Computed values

compound; space group; theory; remark; result
K4SrU3O12; Im-3m; r2SCAN; has imaginary modes; "most imaginary phonon frequency -55 cm-1; highest phonon frequency 815 cm-1"
As2 S1 Se2; R3m, No. 160; r²SCAN+rVV10; has imaginary modes; "most imaginary phonon frequency -82 cm-1; highest phonon frequency 300 cm-1; highest longitudinal phonon frequency at gamma 300 cm-1"
O12 P3 Sn2 Tl1; R-3c, No. 167; r2SCAN; has imaginary modes; "most imaginary phonon frequency -74 cm-1; highest phonon frequency 1218 cm-1; highest longitudinal phonon frequency at gamma 1218 cm-1"
Ag1 Se4 Sn2 Y1; P2/m, No. 10; r²SCAN+rVV10; has imaginary modes; "most imaginary phonon frequency -12 cm-1; highest phonon frequency 206 cm-1; highest longitudinal phonon frequency at gamma 201 cm-1"
Ca1 Ga2 Ge1 O6; C2/c, No. 15; r2SCAN; has imaginary modes; "most imaginary phonon frequency -36 cm-1; highest phonon frequency 870 cm-1; highest longitudinal phonon frequency at gamma 870 cm-1"
Ag2 F8 Rh1; C2/m, No. 12; r2SCAN; has imaginary modes; most imaginary phonon frequency -47 cm-1
zinc telluride; Cmcm, No. 63; r²SCAN+rVV10; has imaginary modes; "most imaginary phonon frequency -78 cm-1; highest phonon frequency 165 cm-1"
F12 Pd4 Sr1; Im-3, No. 204; r2SCAN; has imaginary modes; most imaginary phonon frequency -507 cm-1
Ba1 Nb1 S4; C2/c, No. 15; r²SCAN+rVV10; has imaginary modes; most imaginary phonon frequency -101 cm-1
Co1 O8 P2 Sr1; C2/m, No. 12; r²SCAN+U; has imaginary modes; "most imaginary phonon frequency -42 cm-1; highest phonon frequency 1155 cm-1"
Ag6 F12 Y1; R-3, No. 148; r2SCAN; has imaginary modes; most imaginary phonon frequency -21 cm-1
B2 Ba1 O6 V1; R-3, No. 148; r²SCAN+U; has imaginary modes; "most imaginary phonon frequency -36 cm-1; highest phonon frequency 1385 cm-1; highest longitudinal phonon frequency at gamma 1376 cm-1"
silver hexafluoroantimonate(V); Ia-3, No. 206; r2SCAN; has imaginary modes; "most imaginary phonon frequency -17 cm-1; highest phonon frequency 674 cm-1; highest longitudinal phonon frequency at gamma 674 cm-1"
CrHfVO6; P42nm; r²SCAN+U; has imaginary modes; "most imaginary phonon frequency -40 cm-1; highest phonon frequency 804 cm-1"
Ba3Bi2O7; I4/mmm; r2SCAN; has imaginary modes; most imaginary phonon frequency -398 cm-1
LaGaF6; R-3m; r2SCAN; has imaginary modes; "most imaginary phonon frequency -71 cm-1; highest phonon frequency 609 cm-1"
Ag1 Mo2 O8 Sc1; P-3m1, No. 164; r2SCAN; has imaginary modes; "most imaginary phonon frequency -41 cm-1; highest phonon frequency 983 cm-1; highest longitudinal phonon frequency at gamma 981 cm-1"
NaGaH3BP2O10; C2/c; r2SCAN; has imaginary modes; "most imaginary phonon frequency -562 cm-1; highest phonon frequency 3569 cm-1; highest longitudinal phonon frequency at gamma 3569 cm-1"
Ag4 Cu1 F7; C2/m, No. 12; r2SCAN; has imaginary modes; most imaginary phonon frequency -50 cm-1
Ge1 Pd7; Fm-3m, No. 225; r2SCAN; has imaginary modes; "most imaginary phonon frequency -38 cm-1; highest phonon frequency 240 cm-1"
TiVO4; Cmmm; r²SCAN+U; has imaginary modes; "most imaginary phonon frequency -188 cm-1; highest phonon frequency 820 cm-1"
Rb2KBiF6; Fm-3m; r2SCAN; has imaginary modes; "most imaginary phonon frequency -95 cm-1; highest phonon frequency 483 cm-1"
Ca2 N3 Ta1; Cmce, No. 64; r2SCAN; has imaginary modes; "most imaginary phonon frequency -107 cm-1; highest phonon frequency 986 cm-1"
tetragonal yttrium oxide fluoride; P4/nmm, No. 129; r2SCAN; has imaginary modes; "most imaginary phonon frequency -158 cm-1; highest phonon frequency 645 cm-1; highest longitudinal phonon frequency at gamma 626 cm-1"